DFT results

formula & functional & remark & result \\
\hline
P-3m1 SnS2(0001) on Pm-3m CsHgF3(100) & r2SCAN+rVV10 with HSE06 band edges & - & barrier height for holes going from SnS$_{2}$ to CsHgF$_{3}$ -1.02 eV; barrier height for electrons going from CsHgF$_{3}$ to SnS$_{2}$ -1.07 eV \\
rhombohedral RbLaO$_{2}$(0001)/chalcopyrite AgAlTe$_{2}$(103) heterojunction & r2SCAN+rVV10 with HSE06 band edges & - & barrier height for holes going from RbLaO$_{2}$ to AgAlTe$_{2}$ 0.674 eV; barrier height for electrons going from AgAlTe$_{2}$ to RbLaO$_{2}$ 3.46 eV \\
α-BiNbO$_{4}$(100)/tetragonal SnO$_{2}$(101) heterojunction, fit 2 & r2SCAN+rVV10 with HSE06 band edges & - & barrier height for holes going from BiNbO$_{4}$ to SnO$_{2}$ 0.899 eV; barrier height for electrons going from SnO$_{2}$ to BiNbO$_{4}$ 2.19 eV \\
rhombohedral MgAl$_{2}$Se$_{4}$(0001)/tetragonal AlInP$_{2}$(100) [zincblende (110)] heterojunction & r2SCAN+rVV10 with HSE06 band edges & - & barrier height for holes going from MgAl$_{2}$Se$_{4}$ to AlInP$_{2}$ 0.129 eV; barrier height for electrons going from AlInP$_{2}$ to MgAl$_{2}$Se$_{4}$ -0.0990 eV \\
Pnma ScAlO3(001) on Ia-3 Y2O3(110) & r2SCAN+rVV10 with HSE06 band edges & - & barrier height for holes going from ScAlO$_{3}$ to Y$_{2}$O$_{3}$ 0.128 eV; barrier height for electrons going from Y$_{2}$O$_{3}$ to ScAlO$_{3}$ 0.985 eV \\
trigonal SnS$_{2}$(0001)/rhombohedral Te$_{4}$O$_{9}$(0001) heterojunction & r2SCAN+rVV10 with HSE06 band edges & - & barrier height for holes going from SnS$_{2}$ to Te$_{4}$O$_{9}$ 0.270 eV; barrier height for electrons going from Te$_{4}$O$_{9}$ to SnS$_{2}$ -1.07 eV \\
pyrochlore La$_{2}$Zr$_{2}$O$_{7}$(110)/half-Heusler DyNiSb(110) heterojunction & r2SCAN+rVV10 with HSE06 band edges & 4f levels left out & barrier height for holes going from La$_{2}$Zr$_{2}$O$_{7}$ to DyNiSb -3.88 eV; barrier height for electrons going from DyNiSb to La$_{2}$Zr$_{2}$O$_{7}$ 1.23 eV \\
rhombohedral Fe$_{2}$O$_{3}$(0001)/cubic InP(111)A heterojunction, fit 2 & r2SCAN+rVV10 with HSE06 band edges & - & barrier height for holes going from Fe$_{2}$O$_{3}$ to InP -1.77 eV; barrier height for electrons going from InP to Fe$_{2}$O$_{3}$ 0.288 eV \\